DFT results

We ran ωB97X-D3(BJ) on the transition state of the gas-phase silylation SiCl(CH3)3 + SiH4 → CH3Si(CH3)2SiH3 + HCl (singlet path) and found that its absolute value of the imaginary frequency is 544 cm⁻¹, its d(Si–H) of the additional bond between the reactants is 1.71 Å, its Si–H Mayer BO (additional inter-reactant bond) is 0.29, its d(Cl–Si) of the additional bond between the reactants is 3.34 Å, its Cl–Si Mayer BO (additional inter-reactant bond) is 0.12 and its sum of Hirshfeld atomic charges Σq over the fragment from reactant 1 is -0.17 e.

When the TS of the oxidative addition Mo(CO)5(g) + HCl(g) → MoHCl(CO)5(g) (reaction path with spin multiplicity 1) is calculated with ωB97X-D3(BJ), the absolute value of the imaginary frequency is 860 cm⁻¹, the d(C–H) of the additional bond between the reactants is 1.81 Å, the C–H Mayer BO (additional inter-reactant bond) is 0.12 and the sum of Hirshfeld atomic charges Σq over the fragment from reactant 1 is 0.18 e.

When the transition state of the gas-phase protolysis Ru(CH3)Cp(CO)2 + N2H4 → Ru(NH2NH)Cp(CO)2 + CH4 (reaction path with spin multiplicity 1) is calculated with ωB97X-D3(BJ), the absolute value of the imaginary frequency is 1488 cm⁻¹, the d(Ru–H) of the additional bond between the reactants is 1.87 Å, the Ru–H Mayer BO (additional inter-reactant bond) is 0.17 and the sum of Hirshfeld atomic charges Σq over the fragment from reactant 1 is -0.13 e.

We ran ωB97X-D3(BJ) on the TS of the oxidative addition Pt(CH3)2(CO)(g) + Si2H6(g) → Pt(SiH3)2(CH3)2(CO)(g) (reaction path with spin multiplicity 1) and found that its absolute value of the imaginary frequency is 351 cm⁻¹ and its sum of Hirshfeld atomic charges Σq over the fragment from reactant 1 is 0.05 e.

When the transition state for gas-phase ligand exchange between Co(CH2CHCH2)(CO)3 and SiH2Cl2 to give CoCl(CO)3 and SiH2ClCH2CHCH2 (triplet pathway) is calculated with ωB97X-D3(BJ), the absolute value of the imaginary frequency is 258 cm⁻¹, the d(C–Si) of the additional bond between the reactants is 2.93 Å, the C–Si Mayer BO (additional inter-reactant bond) is 0.12, the sum of Hirshfeld atomic charges Σq over the fragment from reactant 1 is 0.14 e and the total spin population on the atoms of the first reactant is 1.89.

When the transition state for the gas-phase reaction of HfI4 with B(OH)(OSiH3)2 to give Hf(OB(OSiH3)2)I3 and HI (singlet path; second reactant: a molecular model of boron's hydroxyl; surface modeled: silica) is calculated with ωB97X-D3(BJ) (remark: another of the model's groups binds in the highest saddle, which may lie too low), the absolute value of the imaginary frequency is 729 cm⁻¹, the d(Hf–O) of the additional bond between the reactants is 2.31 Å, the Hf–O Mayer BO (additional inter-reactant bond) is 0.31 and the sum of Hirshfeld atomic charges Σq over the fragment from reactant 1 is 0.02 e.

When the transition state of the gas-phase reaction Ru(C2H5)Cp(CO)2 + SiH3OH → Ru(OSiH3)Cp(CO)2 + C2H6 (singlet path; second reactant: a molecular model of a lone silanol, in its smallest model; surface modeled: silica) is calculated with ωB97X-D3(BJ), the absolute value of the imaginary frequency is 1103 cm⁻¹, the d(Ru–H) of the additional bond between the reactants is 1.97 Å, the Ru–H Mayer BO (additional inter-reactant bond) is 0.14 and the sum of Hirshfeld atomic charges Σq over the fragment from reactant 1 is 0.13 e.

When the transition state of the gas-phase abstraction Ru(chd)(CO)3 + OH → Ru(cyclo[CH2CHCHCHCHCH])(CO)3 + H2O (doublet path; chd: 1,3-cyclohexadiene) is calculated with ωB97X-D3(BJ), the absolute value of the imaginary frequency is 366 cm⁻¹, the sum of Hirshfeld atomic charges Σq over the fragment from reactant 1 is 0.10 e and the total spin population on the atoms of the first reactant is 0.29.